Calculated properties

Q: What does LDA on r²SCAN+rVV10 geometries give for an unsupported 8-cation-layer (011) slab cleaved from ferroelectric o-Hf<sub>0.5</sub>Zr<sub>0.5</sub>O<sub>2</sub> (Pca21) (spontaneous polarization along c, Hf/Zr/Hf/Zr plane sequence, top and bottom surfaces each with 1 HCl added per 37 Å²) (remark: not checked against measurements)?
A: The energy of the parent bulk crystal relative to the bulk monoclinic (P21/c) phase is 43.3 meV per cation.

Task: estimate the r²SCAN+rVV10 result for a free-standing (011) film of 5 cation layers cut from polar orthorhombic (Pmn21) HfO2 (indexed on a 3.4 × 5.1 × 3.8 Å cell, with 1 × (OH⁻ added on the positive face and H⁺ added on the negative face) per 43 Å² cell, faces named by its polarization as cut) (remark: not checked against measurements).
Answer: energy of the parent bulk crystal relative to the bulk monoclinic (P21/c) phase 109.9 meV per cation

Q: What does PBEsol on r²SCAN+rVV10 geometries give for an unsupported 6-cation-layer (001) slab cleaved from ferroelectric o-ZrO<sub>2</sub> (Pca21) (polar axis c, with 1 × (O²⁻ added on the positive face and O²⁻ taken off on the negative face) per 27 Å² cell, faces named by its polarization as cut) (remark: not checked against measurements)?
A: The energy of the parent bulk crystal relative to the bulk monoclinic (P21/c) phase is 52.3 meV per cation.